Calculations on ZrO2:Mg (Pca2₁, 3.12% cation-site substitution, 1.56% of O sites vacant for charge balance) (cell and ions relaxed to zero stress, single Zr31MgO63 SQS cell, single-domain state, 1 along the long axis, 3 along P measured from the fluorite phase) with DFT (LDA) (remark: not checked against measurements) yield a piezoelectric constant d33 of -3.1 pm/V, a piezoelectric constant d31 of -0.2 pm/V, a piezoelectric constant d32 of -3.2 pm/V, a piezoelectric constant d15 of -1.9 pm/V, a piezoelectric constant d24 of 9.7 pm/V and a piezoelectric constant d33,f of a clamped film (along c) of -4.30 pm/V.
With DFT-PBEsol, we obtain for wurtzite-structure ZnO with 33.3% of its cation sites occupied by Be (σ = 0, monodomain, single SQS configuration, Zn32Be16O48) (remark: the same calculation in r2SCAN+rVV10 missed its lab check) a piezoelectric constant d33 of 7.1 pm/V, a piezoelectric constant d31 of -3.7 pm/V, a piezoelectric constant d15 of -6.7 pm/V and a piezoelectric constant d33,f of a clamped film (along c) of 3.93 pm/V.